Within PBE, a Sc2In(11-20) slab in P63/mmc (5.1 Å thick layer) is found to have a mean distance to the nearest neighbour of 3.029 Å, a distance between the film's outermost nuclei of 3.084 Å and a shortest distance between two atoms of 2.997 Å. Within PBEsol, ScGaO3 in R32 is found to have a volume of 11 Å³/atom.